Computed values

- orthorhombic NaBH4 [#63]: r2SCAN+D3(BJ) (remark: doubtful: it includes the strain energy of another functional's geometry) formation energy -0.37 eV per atom [measured: NaBH4 (Fm-3m): formation enthalpy = -188.6 kJ/mol, or -0.3258 eV/atom (298 K)]
- rhombohedral TaNb2C3 [#155], +3% uniaxial strain along [0001]: revPBE density of states within about 0.2 eV of the Fermi level 0.859 states/eV per atom, energy relative to the unstrained cell 21.03 meV/atom, uniaxial stress, positive in tension 18.66 GPa
- tetragonal Ba3ZrHf2O9 [#123]: r2SCAN meta-GGA (remark: doubtful) hole mass (harmonic mean over directions) 1.786 m_e
- tetragonal SrZrO3 [#140]: DFT-LDA calculated smallest direct gap 3.629 eV
- tetragonal PbTiO3, +1.6% uniaxial strain along [110]: DFT-LDA energy relative to the unstrained cell 2.287 meV/atom, uniaxial stress, positive in tension 3.879 GPa
- CdZnSi2O6 [R3], +4.5% biaxial strain in the (0001) plane: GGA-PBEsol energy relative to the unstrained cell 54.00 meV/atom, mean in-plane stress, positive in tension 18.84 GPa
- monoclinic ordered Sc0.25Al0.25In0.5N [#10], +2% biaxial strain in the (001) plane: PET-OMAD-S (machine-learned potential) volume 11.5 Å³ per atom
- trigonal ordered CuIn0.5Al0.5O2 [#164]: GGA-PBE mean electron effective mass 0.51 electron masses
- orthorhombic GaBNP [#25], on the lattice of AlBNP: HSE06 hybrid DFT calculated band gap 0.74 eV
- InSc2BN4 [Cm], +0.75% biaxial strain in the (010) plane: GGA-PBEsol longest distance from Sc to its first shell of neighbours 2.330 Å, strain normal to the (010) plane -0.905 %
- orthorhombic Sc2YN3 [#71]: DFT-LDA (remark: doubtful: it includes the strain energy of another functional's geometry) formation energy -2.15 eV per atom
- rhombohedral GaScO3 [#148], on the lattice of GaAlO3: GGA-PBE mean distance to the nearest neighbour 1.887 Å, mean distance from the Sc site to its 6 nearest neighbours 2.037 Å
- GaS, sheet, -1.6% uniaxial strain along a shortest lattice vector: HSE06@PBE calculated band gap 3.50 eV
- trigonal CaSnMoO6 [#149]: GGA-PBE mean electron effective mass 0.80 electron masses
- cassiterite (SnO2), +2.4% biaxial strain in the (110) plane: HSE06@PBE calculated band gap 1.85 eV [measured: unstrained SnO2 (rutile, P42/mnm): band gap = 3.7 eV (0 K)]
- rhombohedral ZrW3TiC5 [#160], -1.2% biaxial strain in the (0001) plane: r2SCAN meta-GGA density of states within about 0.2 eV of the Fermi level 0.424 states/eV per atom